Simulation summary

freestanding anatase-phase (I41/amd) TiO2 nanosheet with (112) faces and 8 cation layers, bare by r2SCAN+rVV10 (remark: not checked against measurements) -> surface stress along the cell's 5.34 Å edge (positive if tensile) -1.42 N/m, surface stress perpendicular to the cell's 5.34 Å edge (positive if tensile) -0.05 N/m, magnitude of the shear surface stress along the cell's 5.34 Å edge 0.00 N/m